1. Al2SeS in P-6m2, Sn substituting for Al (next to 1 Al and 3 S), 1 in 16: PET-OMat-S (machine-learned potential) (remark: doubtful: it includes the strain energy of another functional's geometry) substitution energy E_sub 1.48 eV
2. CoIr₃ in Pm3̄m: r²SCAN (remark: doubtful: it includes the strain energy of another functional's geometry) ΔHf 0.12 eV per atom
3. Y₃InP₂N₂ in P4/mmm: SevenNet-0 (machine-learned potential) (remark: doubtful: the cell and its end members may not have kept one structure) energy of mixing ΔE_mix (reference states: Y₃InN₄ and Y₃InP₄, both in space group Pm3̄m) 291.6 meV atom⁻¹
4. (110)-oriented ordered Al₀.₅Ga₀.₅As surface in P4/mmm, 13.4 Å film: GGA-PBE surface energy σ 0.37 J/m²
5. CsMnI₃ in P6₃/mmc, neutral I-site vacancy (V_{I}), 30-atom cell: GGA-PBE avg. 1NN radial relaxation around the defect (+ outward, − inward) 0.397 angstrom, maximum atomic displacement in the host lattice 0.409 angstrom
6. (112̄0)-oriented ScZnInO₄ surface in R3m, 8.5 Å film: r²SCAN (remark: doubtful: it includes the strain energy of another functional's geometry) surface energy σ 1.22 J/m²
7. Sn₂Si₃C₄Ge in Cm, P substitutional on C (P_{C}) (site 3 of 4), 1 in 12: r2SCAN+D3(BJ)-ATM electronic density of states near the Fermi level (within about 0.4 eV) 0.130 states/eV per atom
8. IrPtSi₂ in P2₁/m: PET-MAD-S 1.6 (machine-learned potential) minimum optical phonon frequency ω_min at the Γ point (imaginary modes negative) 62.73 cm^-1
9. ordered WS₁.₅Se₀.₅ in Cm, 2D sheet, 1 layer: PBE+D3(BJ) (remark: doubtful) electron affinity 3.90 eV
10. ordered MoSe₀.₅S₁.₅ in Cm: PBE+D3(BJ) average spacing between neighboring layers 6.111 angstrom
11. pyrite-type AuSb₂, Sn substitutional on Sb (Sn_{Sb}), 12.5% Sn: r2SCAN+rVV10 electronic density of states near the Fermi level (within about 0.4 eV) 0.382 states/eV per atom
12. AlInGa₆As₈ in I4̄2m: GGA-PBEsol directional harmonic mean hole mass ⟨1/mh*⟩⁻¹ 0.103 mₑ
13. zinc blende InP in F4̄3m, Hg substitutional on In (Hg_{In}), 1 in 16: GGA-PBE lattice parameter along the a axis 5.955 angstrom, ⟨d⟩ from the doped site to its 4 NNs 2.573 angstrom, change in average atomic volume -0.185 %
14. (110)-oriented V₅S₄ surface in I4/m, 12.5 Å film: r²SCAN (remark: doubtful: it includes the strain energy of another functional's geometry) surface energy σ 0.97 J/m²
15. FeB, film with its surfaces parallel to the (001) planes, about 7 Å thick, with Ga for the outermost B: GGA-PBEsol theoretical VBM–CBM gap 0.00 eV
16. AlBN2 in P3m1, (11-20) surface, 4.3 Å film: DFT-LDA theoretical VBM–CBM gap 1.83 eV